Compound & Symmetry & Case & Method & Result \\
\hline
TaNbAgS$_{4}$ & - & neutral Ag on the Nb site (Ag$_{\mathrm{Nb}}$) in a sheet, 28-atom cell, from the pure elements & r2SCAN meta-GGA & formation energy 4.74 eV \\
TiWB$_{2}$ & Amm2 & (110)-oriented surface, 5.5 Å film & PET-MAD-S 1.6 (machine-learned potential) & surface energy 3.43 J/m² \\